First-principles data

| Compound | Space group | System | Functional | Remark | Result |
|---|---|---|---|---|---|
| Cs₄Tl₂Rh₂BrCl₁₁ | P4mm | distant dopant pair | r2SCAN+SOC | doubtful: it includes the strain energy of another functional's geometry | pairwise interaction energy ΔE_int (positive = repulsive) 0.040 eV |
| HgZn₃S₂Se₂ | Pmm2 | - | MS2 | - | computed E_gap 0.95 eV |
| Np (100) | P4/nmm | t_film = 9.1 Å | r2SCAN meta-GGA | - | DOS within ~0.2 eV of EF 2.435 states/eV per atom |
| ScRh₃B₄ | P6₃/m | Mg on the Sc site, 1/4 substitution | MS0 | doubtful: it includes the strain energy of another functional's geometry | substitutional energy 2.05 eV |